Calculated properties

Calculations on Fe4GaTe in P-62m with a learned potential, on slabs that it relaxed and DFT didn't yield a Wulff-averaged surface energy from slabs optimized by a machine learning interatomic potential without DFT relaxation of 1.10 J m⁻², a Wulff area fraction of the main facet family from slabs relaxed with a machine-learning potential but not with DFT of 61 %, a Wulff shape flatness (MLIP-relaxed slabs, no DFT relaxation) of 1, an elongation of the equilibrium crystal shape from slabs relaxed with a machine-learned potential rather than DFT of 1.56 and a sphericity Ψ of the Wulff construction from slabs optimized with a machine-learned interatomic potential and not with DFT of 0.91.

Calculations on the (111) face of Ni4Pt2In2N in P4/mmm (non-spin-polarized) with DFT-r2SCAN yield a work function of 4.67 eV.

With DFT-r2SCAN, we obtain for Sm2TaC2N in P-3m1 an atomic volume of 14.5 Å³/atom.

With r2SCAN+rVV10, we obtain for MgHgS2 in P-4m2 a net magnetization of 0.00 Bohr magnetons per atom.

Calculations on LiCuZnSiS4 in P-421m with DFT-HSE06 yield an E_form of -0.52 eV/atom.

With DFT-r2SCAN, we obtain for the (010) face of silver thiophosphate (Ag3PS4) in Pmn21 an E_vac − E_VBM of 5.67 eV.

Calculations on rock-salt AgCl in Fm-3m with r2SCAN+rVV10 yield a ρ of 5.72 g/cm^3, an energy above the lowest-energy combination of other phases of -49 meV per atom and a cohesive energy E_c of 2.91 eV/atom. In the lab, AgCl (Fm-3m) shows a density of 5.55 g/cm³ (halite type, X-ray density) and a cohesive energy of 2.7636 eV per atom (298 K).

With DFT-r2SCAN, we obtain for the (013) face of NiCuGe2 in Pmma (non-spin-polarized) (remark: perhaps lowered by a distortion) a specific surface energy of 1.05 J m⁻².